orthorhombic CaScO4B [Pnma, #62]; r²SCAN; heat of formation -3.4 eV per atom
Sr-hardystonite (ZnSr2Si2O7); r²SCAN; r2SCAN-calculated ε_inf 2.83
hexagonal Pb3NiLa5 [P6_3/mcm, #193]; r²SCAN; V/N 32 Å³/atom
tetragonal Al3Ni12Mg [P4/mmm, #123]; r²SCAN; largest atom-resolved magnetic moment 0.48 μB; net magnetization 0.26 T; unsigned degree of spin polarisation at E_F 60 %; min(E_non-FM) − E_FM 18 meV per magnetic atom
orthorhombic YSiH(0 2 1) [Cmcm, #63]; r²SCAN; surface energy per unit area 1.0 J/m²
Mg3ZnO4 [I4/mmm]; HSE06; calculated minimum direct energy gap 5.57 eV
Sr2TmTaO6 [Imm2]; r²SCAN; volumetric mass density 7.25 g/cc; energy relative to the most stable decomposition products 51 meV/atom
ScHf2N3 [P-3m1]; r²SCAN; lowest of the three principal plasma energies 6.29 eV; intermediate principal plasma energy normalized to the largest 1; solar absorptance of a flat surface 18 %; luminous transmittance in daylight (10 nm film) 79 %; −ε_1/ε_2 at 633 nm 6.70; optical reflectivity at a wavelength of 633 nm 92 %
BaCr2O6 [Cmcm]; r2SCAN+U; modulus of rigidity (G) 25 GPa; E-modulus 63 GPa
kagome Sn2Fe3; r²SCAN; attenuation length at a wavelength of 30.4 nm from time-dependent DFT 18.0 nm; attenuation length at a wavelength of 58.4 nm from time-dependent DFT 17.7 nm; reflectivity at 30.4 nm (TDDFT) 0.48 %; reflectivity at 58.4 nm (TDDFT) 3.7 %
AgZn2InTe4 [I-4]; HSEsol; calculated minimum direct energy gap 1.31 eV; volumetric mass density 5.93 g/cc; energy relative to the most stable decomposition products 7 meV/atom
monoclinic Sc6O5 [C2/m, #12]; r²SCAN; net magnetization 0.0 μB per atom
tetragonal Pt5MgP(1 1 2) [P4/mmm, #123]; r²SCAN; work function 5.1 eV
trigonal HfGe2O6 [P-31m, #162]; HSE06; calculated band gap 5.9 eV
tetragonal Ga4Ta2Y [I4/mmm, #139]; r²SCAN; volumetric mass density 9.74 g/cc; energy relative to the most stable decomposition products 50 meV/atom; E_coh 4.95 eV per atom; density of states at the Fermi energy 0.35 per eV per atom
orthorhombic GaSrH5 [Pnma, #62], temperature: 300; HSE06; κ_ph at 300 K along the most thermally conductive direction, from the BTE at the HSE06 level 2.04 W/mK; average isotopically pure lattice thermal conductivity at 300 K (BTE, HSE06) 1.47 W/mK; fractional four-phonon scattering rate Γ_4/Γ_tot of heat-carrying phonons at 300 K from the HSE06 Boltzmann transport equation (BTE) 27.0 %; thermal-conductivity-weighted median phonon mean free path at 300 K from HSE06 BTE calculations 6.1 nm; BTE-calculated a-axis lattice thermal conductivity κ_L at T = 300 K at the HSE06 level 1.24 W/mK; lattice contribution to the thermal conductivity along b at 300 K (Boltzmann transport, HSE06 hybrid functional) 2.04 W/mK
hexagonal Ir3Ni2Sr [P6/mmm, #191]; r²SCAN; modulus of rigidity (G) 87 GPa; E-modulus 226 GPa
orthorhombic CoTmGe [Pnma, #62]; r²SCAN; V/N 17 Å³/atom
rhombohedral S [R-3, #148]; G0W0@r2SCAN; smallest direct bandgap in single-shot GW (G₀W₀) with spin–orbit effects 3.61 eV; calculated offset of the smallest direct gap above the band gap in G0W0 with SOC 0.12 eV
monoclinic SnZnCu2Te3Se [Cm, #8]; r2SCAN+rVV10; modulus of rigidity (G) 25 GPa; E-modulus 64 GPa
ZB GaAs; r²SCAN; calculated band gap 1.0 eV; vs experiment: band gap 1.43 eV (sphalerite, at Γ)
β-Ge3N4 [P63/m], temperature: 300, mass of: Ge, mass: 28.1; Boltzmann equation in the hybrid HSE06, with Ge's mass set to 28.1; proportion of lattice thermal conductivity due to interband phonon tunnelling at 300 K (Boltzmann transport, HSE06, modified mass for one element) 0.34 %; relative contribution of four-phonon processes to the scattering of heat-carrying modes at 300 K, from the HSE06 Boltzmann transport equation with the atomic mass of one element modified 5.5 %; median mean free path for heat conduction at 300 K from the phonon Boltzmann equation with HSE06 and a modified mass for one element 146.0 nm; a-axis phonon thermal conductivity κ_ph at T = 300 K from HSE06 Boltzmann transport with one element's mass artificially changed 56.65 W/mK; HSE06 phonon thermal conductivity in the b direction at 300 K from Boltzmann transport theory with one element's mass artificially altered 56.65 W/mK; HSE06 phonon thermal conductivity in the c direction at 300 K from the Boltzmann transport equation with the mass of one atomic species changed 146.28 W/mK
monoclinic HfY3N4(1 0 1) [C2/m, #12]; r²SCAN; surface energy per unit area 1.3 J/m²
monoclinic ZnCu2SiTe2S2 [C2, #5]; HSE06; calculated band gap 1.8 eV